Q: What does r2SCAN+rVV10 with HSE06 band edges give for a Be interstitial (Be_i) in orthorhombic BeTe2Zn (Pmn21) (at the allowed chemical potentials that minimize its formation energy)?
A: The charge-state +1 formation energy (E_F at the VB maximum) is 1.60 eV, the charge-state 0 formation energy (E_F at the VB maximum) is 2.53 eV and the charge-state -1 formation energy (E_F at the VB maximum) is 5.31 eV.